Computed values

Compound; Symmetry; Case; Functional; Remark; Result
Al; Fm-3m; randomly placed In atoms on Al sites, 5.8 per 100 lattice sites, atoms at rest, averaged over directions; LDA + Kubo-Greenwood on PBEsol geometries; -; "residual resistivity ρ0 1.4 uOhm cm; specific residual resistivity of the defects ρ0/c 0.24 μΩ cm per % of sites"
Al2Cu; I4/mcm; randomly distributed substitutional W on Al sites, 6.2 defects per 100 lattice sites, i.e. 9% of the Al sublattice, static lattice, directionally averaged; r2SCAN + Kubo-Greenwood on PBEsol geometries; -; "residual resistivity ρ0 91.5 uOhm cm; specific residual resistivity of the defects ρ0/c 15 μΩ cm per % of sites"
Ta45Si30C25 with an amorphous structure; -; quenched from the liquid, stationary atoms; r2SCAN + Kubo-Greenwood on PBEsol geometries; "this method missed its lab check on glasses; some light atoms bonded to each other; a learned potential made the glass"; residual resistivity ρ0 191 uOhm cm
Ti48Al12C40 with an amorphous structure; -; quenched from the liquid, stationary atoms; r2SCAN + Kubo-Greenwood on PBEsol geometries; "this method missed its lab check on glasses; some light atoms bonded to each other; a learned potential made the glass"; residual resistivity ρ0 237 uOhm cm
VSi2; P6222; antisite disorder, long-range order parameter 0.50, where 1 is ordered and 0 random, begun with parallel moments, atoms at rest, averaged over directions, two spin channels in parallel; PBEsol + Kubo-Greenwood; "not checked against measurements; spin mixing could raise it; the host has few or slow carriers, so it may be off severalfold; the lattice partly rebuilt itself on relaxing; a cell changed shape, which a film might not allow"; residual resistivity ρ0 196 uOhm cm
NiSi; Pnma; randomly placed Sb atoms on Si sites, 3.1 per 100 lattice sites, or 6% of the Si sites, atoms at rest, averaged over directions; LDA + Kubo-Greenwood on PBEsol geometries; "over 15% unsure, as the sampled cells differ; the extrapolation to zero broadening is over 20% unsure"; "residual resistivity ρ0 7.5 uOhm cm; specific residual resistivity of the defects ρ0/c 2.4 μΩ cm per % of sites"
Ta48Ti12N40 with an amorphous structure; -; quenched from the liquid, stationary atoms; r2SCAN + Kubo-Greenwood on PBEsol geometries; "this method missed its lab check on glasses; one sample is partly crystalline; a learned potential made the glass"; residual resistivity ρ0 235 uOhm cm
Ir30Ta45N25 with an amorphous structure; -; quenched from the liquid, stationary atoms; r2SCAN + Kubo-Greenwood on PBEsol geometries; "this method missed its lab check on glasses; a learned potential made the glass"; residual resistivity ρ0 244 uOhm cm
amorphous Co35Ta65; -; melt-quenched, begun with parallel moments, atoms at rest, two spin channels in parallel; r2SCAN + Kubo-Greenwood on PBEsol geometries; "the same calculation in PBEsol missed its lab check on glasses; spin mixing could raise it; this functional tends to overestimate metals' moments; a learned potential made the glass"; residual resistivity ρ0 149 uOhm cm
Mo; Im-3m; randomly placed Ti atoms on Mo sites, 6.0 per 100 lattice sites, atoms at rest, averaged over directions; r2SCAN + Kubo-Greenwood on PBEsol geometries; -; "residual resistivity ρ0 5.3 uOhm cm; specific residual resistivity of the defects ρ0/c 0.88 μΩ cm per % of sites"
AlNi; Pm-3m; randomly distributed substitutional Ru on Ni sites, 2.8 defects per 100 lattice sites, i.e. 6% of the Ni sublattice, static lattice, directionally averaged; PBEsol + Kubo-Greenwood; -; "residual resistivity ρ0 15.0 uOhm cm; specific residual resistivity of the defects ρ0/c 5.3 μΩ cm per % of sites"
WC; P-6m2; randomly placed Cu atoms on W sites, 2.9 per 100 lattice sites, or 6% of the W sites, atoms at rest, averaged over directions; r2SCAN + Kubo-Greenwood on PBEsol geometries; -; "residual resistivity ρ0 281 uOhm cm; specific residual resistivity of the defects ρ0/c 96 μΩ cm per % of sites"
Si2Ti; Fddd; V randomly substituted for Ti, 11.9 defects per 100 lattice sites, i.e. 36% of the Ti sublattice, static lattice, directionally averaged; r2SCAN + Kubo-Greenwood on PBEsol geometries; the extrapolation to zero broadening is over 20% unsure; "residual resistivity ρ0 39.1 uOhm cm; specific residual resistivity of the defects ρ0/c 3.3 μΩ cm per % of sites"
AlRu; Pm-3m; antisite mixing between the sublattices, LRO parameter S = 0.51 (S = 1 ordered, S = 0 random), ferromagnetic starting moments, static lattice, direction-averaged, two-current model with spin channels in parallel; r2SCAN + Kubo-Greenwood on PBEsol geometries; "not checked against measurements; spin mixing could raise it; some moments ended antiparallel, which may not be the lowest order; this functional tends to overestimate metals' moments; relaxed without spin"; residual resistivity ρ0 250 uOhm cm
CoSi2; Fm-3m; randomly distributed substitutional Zn on Co sites, 2.9 defects per 100 lattice sites, i.e. 9% of the Co sublattice, static lattice, directionally averaged; PBEsol + Kubo-Greenwood; the extrapolation to zero broadening is over 20% unsure; "residual resistivity ρ0 7.8 uOhm cm; specific residual resistivity of the defects ρ0/c 2.7 μΩ cm per % of sites"
Ti54Al36N10 with an amorphous structure; -; quenched from the liquid, stationary atoms; r2SCAN + Kubo-Greenwood on PBEsol geometries; "this method missed its lab check on glasses; a learned potential made the glass"; residual resistivity ρ0 214 uOhm cm